Calculated properties

We ran r2SCAN meta-GGA on TaWS3Te [P3m1] (+3% uniaxial strain along [1-100], other dimensions held) and found that its density of states N(E) averaged over approximately EF ± 0.2 eV is 0.432 states/eV per atom.